DFT results

* initially clean Si(100)-p(2×2) (asymmetric dimers) with 13.5 Br/nm² added, recoil ejection of SiBr3 from the surface, kick along the outward normal to the group SiBr3 as a whole, which has 1 Si-Si bond to the surface and whose Si lies 2.04 Å below the highest atom, 1.18 nm² cell at 0 K: r²SCAN (remark: this method missed its lab check on differences between elements' cohesive energies) unrelaxed removal energy of neutral SiBr₃ (all atoms fixed) 2.46 eV
* (110)-oriented copper with 1.4 × 10¹⁴ sulfur atoms/cm² added to its bare surface, recoil ejection of S from the surface, kick along the outward normal to the S atom, which has 5 S-Cu bonds to the surface and is outermost, 0.72 nm² cell at 0 K: r²SCAN+rVV10 on r²SCAN geometries (remark: the same calculation in r2SCAN missed its lab check on differences between elements' cohesive energies) unrelaxed binding energy of S (cost of removal as a neutral atom, all atoms fixed) 5.42 eV